DFT results

At the r2SCAN+U with the gap of HSE06, with independent particles level, Ti4O6NF in Cm, #8 shows a thin-film extinction coefficient (k) at λ = 248 nm of 1.30 and a thin-film refractive index (n) at λ = 248 nm of 3.14.

According to r2SCAN meta-GGA, Bi6Ga12CdCs4P4 in I-43m, #217 (remark: with spin-orbit coupling) has a formation energy ΔE_cp relative to the most competing phases of 43 meV per atom.

At the r2SCAN+D4 level, Ga3AlTeSe3 in P3m1 shows an average volume per atom of 26 Å^3/atom.

At the r2SCAN, with independent particles level, Ta4TiN6 in P6_322, #182 (gap: HSE06, wavelength: 248, period: 100, width: 30, height: 240) shows a thin-film refractive index (n) at λ = 248 nm of 2.78 and a thin-film extinction coefficient (k) at λ = 248 nm of 1.63.

According to r2SCAN meta-GGA, VCuLi2S4 in P222, #16 (temperature: 300) has a r2SCAN BTE lattice thermal conductivity along c at 300 K of 10.96 W m⁻¹ K⁻¹.

According to r2SCAN meta-GGA, Sr4TiTa3O12 in P4/mmm has a minimum plasma frequency over polarization directions of 4.04 eV, a plasma frequency anisotropy ω_p,mid/ω_p,max along the principal axes of 1, a planar-surface α_s of 42 %, a visible light transmittance of a film 10 nm thick of 95 %, a LSPR quality factor −ε′/ε″ (λ = 633 nm) of 2.21 and a reflectance R at λ = 633 nm of 66 %.

According to r2SCAN meta-GGA, W2Si3O12 in R-3c has a rigidity modulus of 50 GPa and a modulus of elasticity in tension of 131 GPa.

According to r2SCAN's bands fitted to HSE06's (with spin-orbit coupling), Sc2S3 in Fddd, #70 has an E_g used (HSE06+SOC) of 1.96 eV.